Simulation summary

HSE06 ΔSCF on r2SCAN+rVV10 geometries run on hydroxylated monoclinic HfO2 (001) facet with 7.6 μ-OH groups per nm², C atom (in C5H5Mg; bonded to H, 2 C and Mg; one of 5 alike) of the adsorbed product of the step O-H* + MgCp2 → O-Mg(C5H5)* + CpH, coverage 0.95 × 10¹⁴ cm⁻² (remark: not checked against measurements; the product may have lower forms) finished: ΔBE(C 1s) vs. C bonded to H, 2 C and Mg in MgCp2(g) = -1.12 eV
HSE06 ΔSCF on r2SCAN+rVV10 geometries run on NH2- and NH-covered beta-phase Si3N4(0001) (6.0 and 6.0 per nm², respectively), C atom (in a molecule with no bond to the surface; bonded to 3 C and Ru; one of 2 alike) of intact adsorbed Ru(EtCp)2, coverage 0.67 × 10¹⁴ cm⁻² (remark: not checked against measurements) finished: core-level C 1s binding-energy shift (relative to C bonded to 3 C and Ru in gaseous Ru(EtCp)2) = -0.87 eV
HSE06 ΔSCF on r2SCAN+rVV10 geometries run on bare α-Al2O3(1-102), C atom (bonded to 3 H and C) of intact adsorbed acetic acid, coverage 0.82 per nm² (remark: not checked against measurements; at best metastable, as a reacted form is lower) finished: C 1s binding energy minus that of C bonded to 3 H and C in gaseous AcOH = -1.11 eV